At the PBEsol on HSE06 geometries level, Sb on Sn's site next to a vacancy of Sn in rutile SnO2 [P42/mnm] (charge -2, spin 1/2, about C1 symmetry, nucleus: Sn with 6 O at 1.93 to 2.12 Å, 2.09 Å from the atom with the most spin) (remark: not fully relaxed; the isotropic part lacks core polarization) shows an isotropic component of the tin-119 hyperfine tensor of 225 MHz and an anisotropic ¹¹⁹Sn hyperfine coupling constant b (A∥ = a + 2b) of 4.66 MHz.